Computed values

Within PET-OMAD-S (machine-learned potential), Li<sub>6</sub>SiMoO<sub>8</sub> (Pm) is found to have a lowest zone-center optical phonon frequency (negative if imaginary) of 131.9 1/cm.